Computed values

According to HSE06 ΔSCF on r2SCAN geometries, Zn on Ga's site next to interstitial Ga in beta-Ga2O3 (space group C2/m) (charge +2, on the Ga site with 4 O at 1.84 to 1.87 Å, atom: Zn with 4 O at 1.85 to 2.00 Å and 1 Ga at 2.45 Å, part of the defect) (remark: such values missed their lab check, which had only other elements) has a Zn 2p BE shift referenced to the zinc-on-gallium defect with charge -1 of 2.38 eV. At the ωB97M-V/SMD//B3LYP-D4 level, the aqueous cleavage of the Si-N bond of SiF3-NHSi(NH2)3 (a cluster model of silicon nitride) by acid hydrolysis with H3O⁺ (3 further explicit waters, etchant at 1 mol/L, associative path) (remark: this method missed its lab check) shows an electronic energy of adduct INT3 minus the sum of the electronic energies of the isolated reactants of -117.4 kJ mol⁻¹, an electronic energy ΔE of transition state 4 (Si–N bond rupture) referenced to the free reactants of -105.8 kJ mol⁻¹ and an electronic energy ΔE of the product complex referenced to the free reactants of -148.3 kJ mol⁻¹. At the HSE06 level, an S-for-N substitution at an N dangling-bond site back-bonded to two Si, near the Si3N4/Si(001) interface (in the amorphous Si3N4, 0.4 Å away from interface 1) (remark: one site in one model; its depth differs with its charge) shows a net spin magnetic moment in charge state +1 of 1 Bohr magnetons, a length of the shortest bond formed by the S atom, with N, charge state +1 of 1.779 Å, an IAO charge of the S atom, charge state +1 of 0.05 e and a largest Hirshfeld atomic magnetic moment, on Si, in charge state +1 of 0.46 Bohr magnetons. According to r2SCAN, a Zn atom (bonded to 4 O; 2.85 Å from the defect) at interstitial H (charge +1; as a hydroxyl; nearest metals Zn at 2.3 Å, Zn at 2.4 Å, Zn at 2.5 Å, Ga at 2.8 Å and Zn at 2.8 Å) in a-In–Ga–Zn–O with cation ratio In:Ga:Zn = 1:3:6 (remark: such values missed their lab check; a learned potential made the glass; the sign means little, as η is near 1) has a ⁶⁷Zn NMR quadrupolar coupling parameter C_Q of 23.7 MHz and an asymmetry parameter η of the electric field gradient tensor of 0.98. According to LAK on r2SCAN geometries, a Ga atom (bonded to 4 O; 3.93 Å from the defect) at interstitial H (charge -1; as H on metal; nearest metals Zn at 1.6 Å, Ga at 1.8 Å, Ga at 2.7 Å, Ga at 2.8 Å and Ga at 2.8 Å) in amorphous gallium-zinc oxide (5:1 Ga:Zn) (remark: such values missed their lab check; a learned potential made the glass; usually not the lowest form at this charge) has a C_Q(⁷¹Ga) of -22.9 MHz. According to r2SCAN, interstitially incorporated O close to where the Al2O3 film meets the 4H-SiC(0001) substrate (0.4 Å into the amorphous Al2O3 from interface 2, the C face, (000-1), of 4H-SiC against Al2O3, bonded to 1 C + 2 Si at charge +2, bonded to 1 Al + 1 C at charge -2) (remark: one site in one model; includes a wider rearrangement of the stack; involves a charge that breaks a bond of the interface's own; not converged with the cell's size; the same calculation in HSE06 missed its lab check) has a trap energy ET − EV for the 0/-2 transition, with EV of 4H-SiC of 0.55 eV. According to r2SCAN, the recoil ejection of SiH2 from the surface of clean Si(100)-p(2×2) buckled-dimer surface after addition of 8.5 H atoms per nm² (entire SiH2 fragment knocked perpendicularly away from the surface, initially held by 2 Si–Si bonds with its Si atom 1.28 Å lower than the highest atom, lateral cell area 1.18 nm², 0 K) has an average Si-Si bond length to the surface before the kick of 2.35 Å, a mean Si-H bond length within the group before the kick of 1.49 Å and a net Bader charge on the group before the kick of 0.00 e. At the ωB97M-V//ωB97X-D3(BJ) level, the gas-phase protolysis BF2CH3 + HF → BF3 + CH4 (remark: this method missed its lab check on activation energies) shows a singlet TS enthalpy relative to isolated reactants (T = 298 K) of 101.0 kJ mol⁻¹. At the harmonic transition-state theory on RPBE//rev-vdW-DF2 level, the reaction TiCpCl3* → TiCpCl2* + Cl* on Al-terminated Al3Ti(110) precovered with 17.1 H per nm² (1.4 nm² cell) (remark: the layer rearranges into a higher form than its reference, and a lower one may exist; the search may have missed a lower arrangement of the layer; may be too fast, as any rise to the separated fragments isn't counted; the reactant is unbound in this method, so this means little) shows a decadic logarithm of the forward rate coefficient in s⁻¹ at 200 °C of 11.7, a decadic logarithm of the forward rate coefficient in s⁻¹ at 300 °C of 11.9 and a decadic logarithm of the forward rate coefficient in s⁻¹ at 400 °C of 12.0. At the HSE06 on r2SCAN+rVV10 geometries level, a SrTiO3-based perovskite alloy with 1 Na on the Sr sublattice and 1 Nb on the Ti sublattice per 8 formula units (single SQS, zero stress, space group Cm) (remark: not checked against measurements) shows a computed band-gap energy of 3.42 eV. At the DD-RSH-CAM level, interstitial Ar in zinc-blende ZnS (space group F-43m) shows an Ar–Zn nearest-neighbour bond length for charge +2 of 2.52 Å and an Ar–Zn nearest-neighbour bond length for charge 0 of 2.49 Å. At the rev-vdW-DF2 level, atomic S on the Si-terminated Mo3Si(110) surface (1.5 S atoms/nm², most stable site) shows a frequency ν of the softest of the three localized S modes with the host held fixed of 185 1/cm, a frequency ν of the second stiffest of the three localized S modes with the host held fixed of 206 1/cm and a frequency ν of the stiffest of the three localized S modes with the host held fixed of 349 1/cm.